First-principles data

HSE06 gives RbIF2 (P63/mmc) (remark: doubtful: two programs disagree under PBEsol) a cell length c of 12.76 angstrom.
HSE06 predicts that Mg4IrCuIn2 (P-6m2) has a calculated energy band gap of 0.00 eV.
r2SCAN gives La2CuPtAu2Ge4 (C222) a heat of formation of -0.69 eV per atom.
r2SCAN+rVV10+SOC gives Cu4Zn2Si2SeS7 (Pm) a CBM effective mass of 0.24 m_e.
HSE06 gives ScPtLi2 (P4/mmm) (at 10 GPa) (remark: without LO-TO splitting) an ω_max(Γ) of 481 cm^-1.
SevenNet-l3i5 (machine-learned potential) gives Ag2CdSnS2Se2 (Fmm2) a heat of formation of -0.35 eV per atom.
SevenNet-0 (machine-learned potential) gives CoNi2Fe3 (C2/m) a cell volume per atom of 11.3 Å³ per atom.
PBEsol predicts that Mg2PbS3 (P-3m1) (-1% biaxial strain in the (0001) plane) has a calculated energy band gap of 1.07 eV.
HSE06 gives BeHg2Zn2Se5 (I-4m2) (-2.4% uniaxial strain along [100]) a cell volume per atom of 23.9 Å³ per atom.
LDA predicts that KHgBiBr3Cl3 (P1) (remark: doubtful: it includes the strain energy of another functional's geometry) has a heat of formation of -1.19 eV per atom.
SevenNet-l3i5 (machine-learned potential) gives Ag8Ga (I4/mmm) a shear modulus (VRH average) of 15.81 GPa, a polycrystalline Young's modulus (Hill) of 44.68 GPa, an elastic stiffness c11 of 110.3 GPa, an elastic stiffness c12 of 68.59 GPa, an elastic stiffness c13 of 77.88 GPa and an elastic stiffness c33 of 101.6 GPa.
HISS+SOC predicts that CuAsS (P-3m1) has a mean density of states in a window of roughly ±0.2 eV centred on E_F of 0.185 states/eV per atom.